Calculated properties

| formula | symmetry | functional | result |
|---|---|---|---|
| AgSnSbSe3 | P21/m | r2SCAN+rVV10 | magnitude of C_Q(Sb) 92.7 MHz; highest-frequency Sb NQR line 27.6 MHz |
| SrMgAg2Al | I-4m2 | r2SCAN meta-GGA | V/N 23.4 Å^3/atom |